Computed values

Crystal, System, Functional, Remark, Zinc-67 quadrupolar coupling C_Q [MHz], Electric field gradient asymmetry parameter
InGaZnO4 in a low-density amorphous state at 5.24 g/cm³, "Zn atom (neighbours O at 1.92, 1.95 and 2.34 Å; H at 1.64 Å; nearest metal Zn at 2.64 Å; 1.64 Å from the defect) at interstitial H (charge -1; as H on metal; nearest metals Zn at 1.6 Å, Zn at 1.8 Å, Zn at 3.3 Å, Ga at 3.4 Å and Ga at 3.7 Å)", LAK on r2SCAN geometries, such values missed their lab check; a learned potential made the glass; usually not the lowest form at this charge, 38.7, 0.28